Calculated properties

At the GGA-PBEsol level, trigonal Al₃CuNiPt (P3m1) shows a formation energy from the elements of -0.7 eV/atom.
According to PBE+U, monoclinic FeYSi₂O₇ (C2) has a formation energy from the elements of -3.1 eV/atom.